Simulation summary

- alpha-quartz SiO2, C_O-Cu_i, in the q = -1 charge state: r2SCAN (remark: such values missed their lab check) ΔEB(O 1s) w.r.t. perfect bulk (initial-state approx., 1 atom, 4.8 Å from defect center) -0.99 eV, ΔEB(O 1s) w.r.t. perfect bulk (initial-state approx., 1 atom, 5.5 Å from defect center) -1.07 eV
- monoclinic ZrO2 (P21/c), Ge on Zr's site next to a vacancy of O, charge 0, on the O site with 3 Zr at 2.05 to 2.16 Å: r2SCAN (remark: such values missed their lab check) ΔEB(O 1s) w.r.t. perfect bulk (initial-state approx., 1 atom, 5.0 Å from defect center) -0.28 eV, ΔEB(O 1s) w.r.t. perfect bulk (initial-state approx., 1 atom, 5.1 Å from defect center) 0.44 eV
- baddeleyite-type HfO2, V_O-V_O, charge state -2, at the O site coordinated by 4 Hf at 2.14–2.25 Å: r2SCAN (remark: such values missed their lab check; the ground state's spin is unsure) initial-state O 1s BE shift vs. the perfect crystal (avg. of 2 atoms, 2.8 Å from defect center) -0.42 eV, initial-state O 1s BE shift vs. the perfect crystal (avg. of 2 atoms, 2.9 Å from defect center) -0.39 eV, initial-state O 1s BE shift vs. the perfect crystal (avg. of 2 atoms, 3.0 Å from defect center) -0.30 eV, initial-state O 1s BE shift vs. the perfect crystal (avg. of 2 atoms, 3.3 Å from defect center) -0.52 eV, mean O 1s BE shift vs. defect-free bulk in the initial-state approximation (2 atoms 3.9 Å from the defect centre, lower-valued of 2 groups at this distance) -0.58 eV, initial-state ΔEB(O 1s) w.r.t. perfect crystal (avg. of 2 atoms at r = 3.9 Å from defect center, higher-valued of 2 site types at this r) -0.35 eV
- ordered Hf0.5Zr0.5O2 (Pc), V_Zr defect, ferroelectric orthorhombic phase with alternating (001) planes of Hf and Zr, q = -2: r2SCAN (remark: such values missed their lab check) ΔEB(O 1s) w.r.t. perfect bulk (initial-state approx., 1 atom, 3.2 Å from defect center) -0.18 eV, initial-state ΔEB(O 1s), defective minus perfect crystal, for a single atom 3.6 Å from the defect centre (lower signed value of 2 site types there) -0.36 eV, initial-state ΔEB(O 1s) w.r.t. perfect crystal (one atom at r = 3.6 Å from defect center, higher-valued of 2 site types at this r) -0.13 eV
- α-Al2O3 (R-3c), C on O's site next to a vacancy of O, charge +2: r2SCAN (remark: such values missed their lab check) initial-state ΔEB(O 1s) w.r.t. perfect crystal (one atom at r = 3.5 Å from defect center, higher-valued of 2 site types at this r) 1.16 eV, ΔEB(O 1s) w.r.t. perfect bulk (initial-state approx., 1 atom, 3.8 Å from defect center) 1.14 eV
- wurtzite ZnO, F_O defect, in the q = +1 charge state: r2SCAN (remark: such values missed their lab check) initial-state O 1s BE shift vs. the perfect crystal (avg. of 11 atoms, 3.2 Å from defect center) 0.52 eV
- monoclinic Ga2O3, N_O defect, charge state -1, at the O site coordinated by 4 Ga at 1.87–2.07 Å: r2SCAN (remark: such values missed their lab check) ΔEB(O 1s) w.r.t. perfect bulk (initial-state approx., 1 atom, 2.6 Å from defect center) -0.66 eV, initial-state O 1s BE shift vs. the perfect crystal (avg. of 2 atoms, 2.7 Å from defect center) -0.68 eV, initial-state O 1s BE shift vs. the perfect crystal (avg. of 4 atoms, 2.9 Å from defect center) -0.46 eV, initial-state O 1s BE shift vs. the perfect crystal (avg. of 2 atoms, 3.0 Å from defect center) -0.44 eV, initial-state O 1s BE shift vs. the perfect crystal (avg. of 2 atoms, 3.1 Å from defect center) -0.45 eV